First-principles data

rev-vdW-DF2 predicts that W2MoS4Te2 in Cm has a formation energy of -0.7 eV/atom.
HSE06 gives Na2RaSnSe4 in I-42m a formation energy of -1.2 eV/atom.
r2SCAN+SOC gives TaTiMoPt in I4/mmm (remark: doubtful: it includes the strain energy of another functional's geometry) a formation energy of -0.5 eV/atom.
PBEsol predicts that AgSnMnTe3 in P21/m has a formation energy of -0.1 eV/atom.